Simulation summary

HISS predicts that As on C's site next to interstitial H in C (Fd-3m) (net spin 1 μB at charge +1 and 0 μB at charge 0, in a metastable form at charge +1) (remark: the pair isn't bound at some charges; such values missed their lab check) has a Franck–Condon shift dFC in charge state +1, from the geometry of charge state 0 of 0.48 eV, an electron–phonon coupling strength (Huang–Rhys factor) in charge state +1, from the geometry of charge state 0 of 8.3, an effective harmonic phonon energy of the q = +1 potential energy curve in the +1/0 configuration coordinate diagram of 58 meV, a Franck–Condon shift dFC in charge state 0, from the geometry of charge state +1 of 0.58 eV, an electron–phonon coupling strength (Huang–Rhys factor) in charge state 0, from the geometry of charge state +1 of 7.6 and an effective harmonic phonon energy of the q = 0 potential energy curve in the +1/0 configuration coordinate diagram of 77 meV.

r2SCAN predicts that a S interstitial defect (S_i) in cubic Al2Pt (Fm-3m, cubic) (energetically preferred kick-out site, S on the Pt site with the Pt atom pushed off-lattice, S coordinated by 8 Al) has an energy quantum of the softest of the three localised sulfur vibrations with the host held fixed of 22 meV, a S LVM energy (middle of 3 modes, fixed host) of 22 meV and a highest of the three localised-mode energies of sulfur (frozen host) of 26 meV.

r2SCAN+rVV10 predicts that the band of the Hf-O stretch of OH bonded to Hf (mixed with the bend of OH bonded to Hf; the 2nd highest in wavenumber of 3 such; one mode per cell) at the reacting site before the step Hf-O-H* + ZnEt2 → Hf-O-ZnEt* + C2H6 (earlier: HfCl4 binds at O-H and loses Cl as HCl, then H2O replaces the grafted group's Cl with OH, releasing HCl (three times)) on α-cristobalite SiO2(101) with 4.9 single silanols per nm² (1.6 nm² cell) (remark: not checked against measurements; less sure, as it couples to atoms that were held) has a per-cell infrared absorption intensity for light polarized normal to the surface of 1.0 km/mol.

PBEsol gives a single Pt adatom on Cu(111) under 1.5% of biaxial tension (remark: the same calculation in r2SCAN+rVV10 missed its lab check on metal adatoms) an Eb of the adatom relative to the free atom (negative = bound) of -4.947 eV.

r2SCAN+rVV10 on r2SCAN geometries gives (111) cleavage through a layer of interstitial Cu in cubic Si (Fd-3m, cubic) (1 Cu per 4 primitive in-plane unit cells (planar density 1.95 × 10¹⁴ cm⁻²), electrically neutral cell, fracture plane between layers initially 2.36 Å apart) (remark: not checked against measurements; may depend on the slab's thickness; less certain, as the guest may lift the face's reconstruction) a change in relaxed work of separation per Cu atom (bulk-to-surface segregation energy, negative if embrittling) of -1.44 eV and a relaxed (W_sep − W_sep,pure)/W_sep,pure of -13.6 %.

PBEsol (partly with r2SCAN force constants) + T-matrix and Boltzmann transport predicts that a Ni dopant on an In site (Ni_In) in cubic InAs (F-43m, cubic) (neutral defect with 3 unpaired electrons, concentration 1 × 10²⁰ cm⁻³) (remark: the same calculation in r2SCAN missed its lab check; leaves out scattering by the defect's spin or reorientation; the change in the bonds probably reaches beyond the atoms calculated; from a small supercell, whose images affect the defect strongly; the host's gap nearly or wholly closes in this functional; sensitive to a small gap between the defect's levels) has a phonon thermal conductivity at room temperature with the defect's mass mismatch but unchanged force constants of 18.3 W/(m K) and a κL (300 K, defect IFC perturbation only) of 14.5 W/(m K).

HSE06 predicts that the Al–Si complex (Al_Si–Si_Hf) in hafnon (HfSiO4) (lowest-energy configuration for each charge state) (remark: the supercell may bias an open shell's anisotropy; not checked against measurements) has a lowest principal value of the force dipole tensor at defect charge q = -2, Fermi level at the top of the valence band (positive when it dilates the crystal) of 6.6 eV, an elastic dipole tensor, middle principal component, q = -2, EF at VBM, positive if the defect expands the lattice of 13.1 eV and a maximum eigenvalue of the elastic dipole tensor Pij for q = -2 and EF = E_VBM (positive = expansive) of 23.1 eV.

rev-vdW-DF2 gives CF3CO adsorbed on Ir(111) precovered with 3.9 N per nm² (1.03 nm² cell) a closest O(ads)–Ir(surf) contact of 2.17 angstrom, a closest C(ads)–Ir(surf) contact of 1.97 angstrom, an internal O-C bond length of the adsorbate of 1.26 angstrom, a r(C–C) within the adsorbate of 1.55 angstrom and a maximum C-F bond length within the adsorbate of 1.35 angstrom.

PBE0-D3(BJ) on r2SCAN+rVV10 geometries gives one H2 molecule in Hf2Si2O5N2 (amorphous) (most stable location in one simulation box, center-to-nearest-atom distance in undisturbed glass: 2.59 Å, shortest contact: H···Hf 2.58 Å) (remark: not checked against measurements; a learned potential made the glass) a solution energy (relative to the free gas, negative if bound) of -0.31 eV.

PBEsol at r2SCAN's lattice predicts that the N–Sr complex (N_O–Sr_Hf) in ferroelectric orthorhombic HfO2 (charge -1, at a 3-fold site of O, C1 symmetry, atom: the defect's N, with 1 O, 3 Hf and 1 Sr as neighbours) has an Einstein wavenumber ν̃_E in the stiffest direction with the remaining atoms held fixed of 694 cm-1.

PBEsol ΔSCF on r2SCAN+rVV10 geometries gives a surface Ta atom (bonded to 10 Ta, and to N of the adsorbate; 0.3 Å above the adsorbate-free surface's top heavy atom; one of 4 alike) beside the adsorbed product of the step Hf(NMe2)4 → Hf(NMe2)3* + NMe2* on bare Ta(110) (coverage 0.81 per nm²) (remark: its lab check passed, but had no case like this; the product may have lower forms) an EB(Ta 4f7/2) (EF = 0, calibrated to one experimental line) of 22.13 eV and a Ta 4f7/2 core-level shift with respect to the substrate line of 0.57 eV.

PBEsol on HSE06 geometries gives the F–Ge complex (F_O–Ge_Y) in cubic Y2O3 (charge -1, spin 1/2, on the Y site with 6 O at a mean 2.28 Å, about C1 symmetry, nucleus: Y with 1 F at 2.22 Å and 5 O at 2.23 to 2.34 Å, 3.48 Å from the atom with the most spin) a spin density integrated over the atom's Voronoi cell of 0.061 electrons.

PBE0-D3(BJ)//ωB97X-D3(BJ) gives gaseous Mo(MeCp) (name: (methylcyclopentadienyl)molybdenum) an adiabatic electron affinity (EA_a) of 0.95 eV.

PBEsol ΔSCF on r2SCAN+rVV10 geometries gives a surface Ga atom (bonded to 3 As, and to O of the adsorbate; 0.6 Å below the adsorbate-free surface's top heavy atom) beside intact adsorbed HCOOH on bare In0.5Ga0.5As(110) (coverage 0.69 per nm²) (remark: its lab check passed, but had no case like this; the alloy is an ordered stand-in; its calibration, in a metal, may not carry over) a Ga 2p3/2 BE (vs. E_vac of the adsorbate-free surface, one-point calibration to experiment) of 1121.77 eV.

HSE06 on r2SCAN geometries gives AlP (F-43m) with Ge on 6.25% of the Al sites (1.5×10²¹ cm⁻³) (periodic array of neutral dopants, at the undoped r2SCAN lattice, no spin-orbit coupling) (remark: not checked against measurements) a ΔEV on doping (host-core aligned) of -0.047 eV, a spectral weight retained by the valence band edge of 99 %, a Ge contribution to the valence band maximum of 1.1 %, a ΔEC on doping (host-core aligned) of -0.073 eV, a remaining spectral weight at the bottom of the conduction band of 99 % and a percentage contribution of germanium to the conduction band minimum (CBM) of 6.0 %.

r2SCAN ΔSCF predicts that an O atom (neighbours Zn at 1.99 Å (which has 4 O), In at 2.11 Å (6 O), In at 2.12 Å (5 O); 3.23 Å from the defect) at an O vacancy (charge 0; the missing O was bonded to 3 In and 1 Zn; nearest metals In at 2.0 Å, In at 2.2 Å, In at 2.5 Å, Zn at 3.3 Å and In at 3.5 Å) in amorphous In-Zn-O with In:Zn = 5:1 (remark: not checked against measurements; a learned potential made the glass; it may ionize in a larger cell) has an O 1s chemical shift in binding energy, referenced to the average of all O sites in the defect-free film of -0.09 eV.

r2SCAN-D4/SMD//B3LYP-D4 gives the Zr-N bond-breaking reaction in wet etching of an oxidized zirconium nitride surface (modeled as the cluster Zr(OH)3-NHZr(OH)3) by aqueous H3PO4 (3 additional explicit waters, etchant concentration 1 mol/L, via initial coordination of the entering group to the metal) (remark: this method missed its lab check; the change with temperature is unreliable; the metal has fewer neighbors than in many solids, so may react far more easily than its film; the metal may hold too few waters; ωB97M-V's barriers on metals are below measured ones; forms with a further bridge, which can be much lower, were left out) a log₁₀(k_TST/s⁻¹) per bond (80 °C, [etchant] = 1 M) of 4.2 and a log₁₀(k_TST/s⁻¹) per bond (160 °C, [etchant] = 1 M) of 5.9.

HSE06-D3(BJ)//r2SCAN+rVV10 gives the reaction P(SiH3)3(g) → P(SiH3)2* + SiH3* (dissociative adsorption; P(SiH3)2 goes to the Ge adatom and SiH3 to the Ge rest atom) at an adatom and the nearest rest atom (bare Ge and bare Ge) on clean Ge(111)-(2×2) adatom reconstruction (1.66 nm² slab cell) (remark: r2SCAN+rVV10 missed its lab check on barriers) an Ea from the adsorbed state of 0.42 eV, an energy of the transition state above the separated reactants of -0.71 eV, an activation energy for the back reaction of 1.15 eV and a max(Ej − Ei) over all states i and later states j of the reaction path of 0.42 eV.

r2SCAN+rVV10 gives the band of the symmetric Rh-C stretch of CH bonded to two C and Rh (mixed with the skeletal bend at CH bonded to two C and Rh; 2 modes per cell) at the reacting site after the step RuCp2 → Ru(C5H5)* + C5H5* on Rh(111) (clean) (lateral cell size 1.0 nm²) (remark: such values missed their lab check in r2SCAN+rVV10; the product may have lower forms) a lowest harmonic frequency in the band of 362 cm-1 and a harmonic vibrational frequency of the band's highest mode of 389 cm-1.

HSE06 on r2SCAN geometries predicts that an O atom (bonded to 4 Zn; 3.89 Å from the defect) at interstitial H (charge -1; as a hydroxyl; nearest metals Zn at 2.4 Å, Zn at 2.5 Å, Zn at 2.5 Å, Zn at 2.8 Å and Zn at 3.1 Å) in amorphous Ga-Zn-O with Ga:Zn = 1:5 (remark: such values missed their lab check; a learned potential made the glass; it may ionize in a larger cell; metals trap two of the electrons, and in HSE06 such forms are almost never as stable as charge +1) has a ¹⁷O NMR quadrupolar coupling parameter C_Q of -1.75 MHz.

transition-state theory on r2SCAN+rVV10 gives the reaction H2(g) + Cl* → H* + HCl(g) (exchange with a surface group; the molecule's H atom bonds to the surface group's Cl atom, and the rest of the molecule stays on the surface) at a surface In atom on otherwise clean InN(10-10) surface (co-adsorbed H on an adjacent N, slab supercell with 1.61 nm² surface area per side) (remark: not checked against measurements; the products lie above the transition state; the saddle may be that of another motion) a log10 of the reaction rate per free site in s⁻¹ from the gas at 1 Torr and 400 °C of -4.2, a log10 of the reaction rate per free site in s⁻¹ from the gas at 1 Torr and 550 °C of -2.8 and a log10 of the reaction rate per free site in s⁻¹ from the gas at 1 Torr and 700 °C of -1.8.

r2SCAN+rVV10 predicts that the band of the bend of OH bonded to Ga (mixed with the bend of OH bonded to two Zn; the higher in wavenumber of 2 such; one mode per cell) at the reacting site after the step O-H* + AlMe3 → O-AlMe2* + CH4 on amorphous InGaZnO4 with 6.9 OH per nm² (1.2 nm² cell) (remark: such values missed their lab check in r2SCAN+rVV10; one small patch, and a learned potential made the glass; the product may have lower forms) has a ν̃_harm of 933 cm-1 and a harmonic band position after H → D exchange of 690 cm-1.

HSE06 on r2SCAN+rVV10 geometries gives polar orthorhombic (Pca21) HfO2 with Y on 3.12% of the cation sites and H on 1.56% of the anion sites (stress-free, one quasi-random Hf31YO63H cell, uniform polarization reversal with the polar and spacer layers swapping roles) (remark: not checked against measurements; may be too low, as this method's own top may lie elsewhere; another path to the same state is lower) a ferroelectric switching energy barrier of 52.2 meV per formula unit.

r2SCAN predicts that a Ga atom (bonded to 4 O at 1.84 to 1.91 Å) in amorphous In-Ga-O with In:Ga = 2:1 (quenched sample no. 6, free of defects) (remark: such values missed their lab check; a learned potential made the glass) has a ⁷¹Ga quadrupole coupling constant (C_Q) of 22.6 MHz and an asymmetry ηQ of the quadrupole coupling tensor of 0.33.